Calculated properties

Al$_{4}$Nb (space group I4/m) was studied in HSE06, where its frequency of the lowest Γ-point optical mode (negative values denote imaginary frequencies) equals 197.3 cm-1.

C$_{10}$H$_{18}$Br$_{2}$N$_{4}$S$_{2}$Sn (space group P$\bar{1}$) (P = 1 GPa) was studied in PET-OMat-S+D3(BJ) (machine-learned potential), where its frequency of the lowest Γ-point optical mode (negative values denote imaginary frequencies) equals 49.57 cm-1.

Ti$_{2}$Sr$_{2}$Sb$_{2}$OF$_{2}$ (space group I4/mmm) was studied in r²SCAN, where its frequency of the lowest Γ-point optical mode (negative values denote imaginary frequencies) equals 77.17 cm-1.

AlNiCo (space group I4mm) was studied in PBEsol, where its frequency of the lowest Γ-point optical mode (negative values denote imaginary frequencies) equals 205.7 cm-1.

Within PBEsol, In$_{4}$Lu (space group P2$_{1}$/m) is found to have a frequency of the lowest Γ-point optical mode (negative values denote imaginary frequencies) of 20.97 cm-1.

Within SevenNet-l3i5 (machine-learned potential), MgBa$_{2}$N$_{6}$Si$_{6}$O$_{6}$ (space group R$\bar{3}$) is found to have a frequency of the lowest Γ-point optical mode (negative values denote imaginary frequencies) of 59.01 cm-1.

Within r²SCAN+D3(BJ), C22H12N2O2S (space group P-1) (at 2 GPa) is found to have a frequency of the lowest Γ-point optical mode (negative values denote imaginary frequencies) of 48.18 cm-1.

Zn$_{2}$CdMg$_{3}$Se$_{6}$ (space group Cm) was studied in PET-MAD-S 1.6 (machine-learned potential), where its frequency of the lowest Γ-point optical mode (negative values denote imaginary frequencies) equals 46.90 cm-1.

Within PET-OMat-S (machine-learned potential), SrLaFeSnO6 (space group Pc) (remark: not the ground state) is found to have a frequency of the lowest Γ-point optical mode (negative values denote imaginary frequencies) of 85.00 cm-1.

Within PBEsol, NiPt$_{9}$Mg$_{2}$ (space group P4/mmm) is found to have a frequency of the lowest Γ-point optical mode (negative values denote imaginary frequencies) of 59.84 cm-1.

Ga$_{2}$La (space group P6/mmm) was studied in r²SCAN, where its frequency of the lowest Γ-point optical mode (negative values denote imaginary frequencies) equals 59.52 cm-1.

SrAg3Ga (space group I4mm) was studied in MACE-MPA-0 (machine-learned potential) (remark: doubtful: it relaxed to a cell whose proportions differ from the given one's by over 8%), where its frequency of the lowest Γ-point optical mode (negative values denote imaginary frequencies) equals 39.64 cm-1.

Within PET-OMat-S (machine-learned potential), In$_{2}$Au$_{2}$Cu (space group P$\bar{3}$m1) is found to have a frequency of the lowest Γ-point optical mode (negative values denote imaginary frequencies) of 39.17 cm-1.

ScBaB$_{2}$O$_{6}$ (space group R$\bar{3}$) was studied in PBEsol, where its frequency of the lowest Γ-point optical mode (negative values denote imaginary frequencies) equals 69.09 cm-1.

TlAu2Sb (space group P4/mmm) was studied in SevenNet-l3i5 (machine-learned potential), where its frequency of the lowest Γ-point optical mode (negative values denote imaginary frequencies) equals 12.96 cm-1.

Within PET-OMAD-S (machine-learned potential), LuLiNaSbS$_{4}$ (space group P2/m) is found to have a frequency of the lowest Γ-point optical mode (negative values denote imaginary frequencies) of 35.93 cm-1.

Within PBEsol, TiTa$_{2}$Si$_{3}$C$_{6}$ (space group P3m1) is found to have a frequency of the lowest Γ-point optical mode (negative values denote imaginary frequencies) of 45.13 cm-1.

TaCoNi2 (space group I4/mmm) was studied in EAM (force field), where its frequency of the lowest Γ-point optical mode (negative values denote imaginary frequencies) equals 160.6 cm-1.

IrFeLaSi$_{2}$ (space group I$\bar{4}$m2) was studied in MACE-MPA-0 (machine-learned potential), where its frequency of the lowest Γ-point optical mode (negative values denote imaginary frequencies) equals 109.4 cm-1.

Within PBEsol, Ga3Al3P4Sb2 (space group P3m1) is found to have a frequency of the lowest Γ-point optical mode (negative values denote imaginary frequencies) of 36.98 cm-1.

ordered Ba$_{0.5}$Sr$_{0.5}$GaF$_{5}$ (space group Imm2) was studied in PET-MAD-S 1.6+D3(BJ) (machine-learned potential), where its frequency of the lowest Γ-point optical mode (negative values denote imaginary frequencies) equals -112.8 cm-1.

Cd$_{3}$SeTe$_{2}$ (space group I$\bar{4}$m2) was studied in PET-MAD-S 1.6 (machine-learned potential), where its frequency of the lowest Γ-point optical mode (negative values denote imaginary frequencies) equals 29.42 cm-1.

AgHfLaN (space group Cmcm) was studied in SevenNet-l3i5 (machine-learned potential), where its frequency of the lowest Γ-point optical mode (negative values denote imaginary frequencies) equals 36.80 cm-1.

Within PET-OMat-S (machine-learned potential), GaRu$_{3}$ (space group Fm$\bar{3}$m) is found to have a frequency of the lowest Γ-point optical mode (negative values denote imaginary frequencies) of 165.2 cm-1.